Computed values

1. rhombohedral Cr3Mo3Sn2 in R-3: SevenNet-l3i5 (machine-learned potential) shear modulus (Hill average) 43.80 GPa, Young's modulus (Hill average) 122.4 GPa, elastic constant C11 276.9 GPa, elastic constant C12 179.2 GPa, elastic constant C13 167.2 GPa, elastic constant C33 222.6 GPa
2. ZnV2O4 in R3m, spins alternating (11-20) planes: vdW-DF2 (remark: doubtful: it includes the strain energy of another functional's geometry) energy relative to the ferromagnetic start 211.9 meV per V atom